Calculated properties

Q: What does HSE06 give for PdCoNiSn4 in P1?
A: The calculated Eg is 0.00 eV.

Q: What does OFR2 give for HgGeSe in P3m1, trigonal?
A: The calculated Eg is 0.00 eV.